DFT results

crystal; symmetry; case; lab value; method; calculated band gap [eV]
AuCu₆In₂; C2/m, #12; -; -; HSE; 0.00
(001) I₂In surface; Pnna, #52; 11.0 Å film; -; r²SCAN; 2.34
ordered Hg₀.₅Zn₀.₅O; I4̄2d, #122; -; -; LDA; 0.00
AsLiSr; Pnma, #62; -; -; sX-LDA; 1.35
(101) Ba₃O₆Ti₂ surface; I4/mmm, #139; 3.9 Å film; -; HSEsol; 0.00
In₅PtY₃; P6̄2m, #189; -; -; HSE; 0.00
pyrite-type FeTe₂; Pa3̄, #205; -; FeTe2 (marcasite, Pnnm): band gap 0.92 eV (polycrystal, thermal gap, from data above 600 K); LDA; 0.00
(101̄0) CdMgS₃Zn surface; P6₃mc, #186; 6.9 Å film; -; EV93; 0.74